| formula | case | method | remark | result |
|---|---|---|---|---|
| the gas-phase reaction Ba(acac)2 → Ba(acac) + acac | acac: acetylacetonato | ωB97M(2)//PBE0-D3(BJ) | not checked against measurements | BDE at 298 K 469.7 kJ/mol |
| the gas-phase reaction MoCl2(NH2)3 → MoCl(NH2)3 + Cl | - | r²SCAN-D4//PBE0-D3(BJ) | a ground state's spin is unsure | BDE at 298 K 347.2 kJ/mol |
| gas-phase reaction Al(NMe2)3 → Al(NMe2)2 + NMe2 | - | PBE0-D3(BJ) | not checked against measurements | BDE at 298 K 364.9 kJ/mol; reaction entropy at 298 K and 1 bar 206 J/(mol K) |
| gas-phase reaction Hf(vinyl)Cl3 → HfCl3 + vinyl | - | PBE0-D3(BJ) | not checked against measurements | BDE at 298 K 346.7 kJ/mol; reaction entropy at 298 K and 1 bar 162 J/(mol K) |
| gas-phase reaction MoFCl4 → MoCl4 + F | - | ωB97M-V//PBE0-D3(BJ) | - | BDE at 298 K 312.0 kJ/mol; Gibbs free energy of reaction at 298 K and 1 bar 272 kJ/mol; Gibbs free energy of reaction at 500 K and 1 bar 246 kJ/mol; Gibbs free energy of reaction at 700 K and 1 bar 221 kJ/mol |
| gas-phase reaction BiMe2(SiH3) → BiMe2 + SiH3 | - | ωB97M(2)//PBE0-D3(BJ) | not checked against measurements | BDE at 298 K 222.5 kJ/mol |
| the gas-phase reaction WO2Cl2 → WOCl2 + O | - | CCSD(T)//PBE0-D3(BJ) | not checked against measurements; a ground state's spin is unsure | BDE at 298 K 681.8 kJ/mol |
| gas-phase reaction ScCl2(SMe) → ScCl2 + SMe | - | r²SCAN-D4//PBE0-D3(BJ) | not checked against measurements | BDE at 298 K 353.3 kJ/mol |
| gas-phase reaction BiMe2F → BiMe2 + F | - | r²SCAN-D4//PBE0-D3(BJ) | not checked against measurements | BDE at 298 K 423.2 kJ/mol |
| gas-phase reaction ZrI(NMe2)3 → ZrI(NMe2)2 + NMe2 | - | PBE0-D3(BJ) | not checked against measurements | BDE at 298 K 368.0 kJ/mol; reaction entropy at 298 K and 1 bar 203 J/(mol K) |
| gas-phase reaction CoCl2(OMe2) → CoCl2 + Me2O | - | ωB97M(2)//PBE0-D3(BJ) | this method missed its lab check | BDE at 298 K 79.0 kJ/mol |
| the gas-phase reaction ZrF(OH)3 → ZrF(OH)2 + OH | - | ωB97M(2)//PBE0-D3(BJ) | not checked against measurements | BDE at 298 K 525.5 kJ/mol |
| gas-phase reaction WEtF5 → WF5 + Et | - | ωB97M(2)//PBE0-D3(BJ) | - | BDE at 298 K 199.5 kJ/mol |
| gas-phase reaction TiCp(OEt)3 → TiCp(OEt)2 + OEt | - | CCSD(T)//PBE0-D3(BJ) | not checked against measurements | BDE at 298 K 367.9 kJ/mol |
| gas-phase reaction GeCl3(OEt) → GeCl2(OEt) + Cl | - | ωB97M(2)//PBE0-D3(BJ) | - | BDE at 298 K 384.6 kJ/mol |
| gas-phase reaction Si(nBu)(NMe2)3 → Si(NMe2)3 + nBu | - | ωB97M(2)//PBE0-D3(BJ) | - | BDE at 298 K 379.7 kJ/mol |